First-principles data

Within r2SCAN+rVV10, CsC8 (P6/mmm) is found to have a calculated E_gap of 0.00 eV. In the lab, CsC8 (phase not stated) shows a band gap of 0 eV (a metal, no gap).

Mg2CdTe3 (Cmc21) was studied in QSGW, where its calculated E_gap equals 3.76 eV.

ordered W0.8Mo0.2 (I4/m) was studied in r2SCAN, where its calculated E_gap equals 0.00 eV.

Within HSE06, Sr2MgHfO5 (Ima2) is found to have a calculated E_gap of 5.20 eV.

Within r2SCAN, Rb7Cu5Nb4O4Te12 (P42/mcm) is found to have a calculated E_gap of 1.01 eV.

Within G0W0 with spin-orbit coupling, m-HfO2 is found to have a calculated E_gap of 6.19 eV. In the lab, it shows a band gap of 5.7 eV (monoclinic).

Within HSE06, MgSc8In22TcS48 (R3) is found to have a calculated E_gap of 1.97 eV.

AlPS4 (P-42c) was studied in HSE06, where its calculated E_gap equals 4.03 eV.